With r2SCAN+rVV10, we obtain for a Pbcn-phase Hf0.5Zr0.5O2 supercell with substitutional doping of 3.12 Sc per 100 cations and 1.56 F per 100 anions (stress-free, one quasi-random Zr16Hf15ScO63F cell) an ECN(O) of 2.9, a mean O bond length of 2.087 angstrom, an ECN(F) of 2.9 and a mean F bond length of 2.216 angstrom.
Calculations on vacancy-compensated In-doped Zn0.67Mg0.33O in the layered hexagonal phase, kept flat, with 12.5% In and 6.25% vacancies per cation site (stress-free, one quasi-random Zn23Mg16In6O48 cell) with r2SCAN+rVV10 yield an ECN(O) of 4.3 and a mean O bond length of 2.041 angstrom.
With r2SCAN+rVV10, we obtain for cubic (zinc blende) Zn0.67Mg0.33O with 4.17 cation% substitutional Li and compensating O vacancies (2.08% of O sites) (stress-free, one quasi-random Zn30Mg16Li2O47 cell) an ECN(O) of 4.0 and a mean O bond length of 1.960 angstrom.
With r2SCAN+rVV10, we obtain for antipolar Pbca-Hf0.5Zr0.5O2 with 3.12% of the host cations replaced by strontium and 1.56% of the oxygen sites left vacant to compensate (clamped to the polar phase's (111) plane at +1% biaxial strain, in its own lowest orientation, one quasi-random Zr16Hf15SrO63 cell) an ECN(O) of 3.4 and a mean O bond length of 2.145 angstrom.
Calculations on rock salt Zn0.67Mg0.33O with Sc on 8.33% of the cation sites and compensating vacancies on 4.17% of the cation sites (stress-free, one quasi-random Zn26Mg16Sc4O48 cell) with r2SCAN+rVV10 yield an ECN(O) of 5.7 and a mean O bond length of 2.115 angstrom.
With r2SCAN+rVV10, we obtain for antipolar Pbca-Hf0.5Zr0.5O2 with 6.25% of the host cations replaced by lutetium and 1.56% of the oxygen sites left vacant to compensate (clamped to the polar phase's (111) plane at +2% biaxial strain, in its own lowest orientation, one quasi-random Hf15Zr15Lu2O63 cell) an ECN(O) of 3.4 and a mean O bond length of 2.154 angstrom.
Calculations on monoclinic (P21/c) ZrO2 with Ge on 6.25% of the cation sites and Sn on 6.25% of the cation sites (stress-free, one quasi-random Zr28Ge2Sn2O64 cell) with r2SCAN+rVV10 yield an ECN(O) of 3.2 and a mean O bond length of 2.111 angstrom.
Calculations on rock salt Zn0.67Mg0.33O with Sc on 4.17% of the cation sites and compensating vacancies on 2.08% of the cation sites (stress-free, one quasi-random Zn29Mg16Sc2O48 cell) with r2SCAN+rVV10 yield an ECN(O) of 5.8 and a mean O bond length of 2.116 angstrom.
Calculations on Pbcn-phase HfO2 with Al and P substituting 3.12% and 3.12% of the cations, respectively (stress-free, one quasi-random Hf30AlPO64 cell) with r2SCAN+rVV10 yield an ECN(O) of 2.8 and a mean O bond length of 2.046 angstrom.
Calculations on antipolar Pbca Hf0.5Zr0.5O2 with a cation-site Si fraction of 6.25% and an uncompensated O-site vacancy fraction of 1.56% (stress-free, one quasi-random Hf15Zr15Si2O63 cell) with r2SCAN+rVV10 yield an ECN(O) of 3.2 and a mean O bond length of 2.089 angstrom.